optB86b-vdW predicts that W₃Ti₅Si₆Ge₂ (space group Pmm2, orthorhombic) (remark: doubtful: it includes the strain energy of another functional's geometry) has a formation energy of -0.31 eV/atom.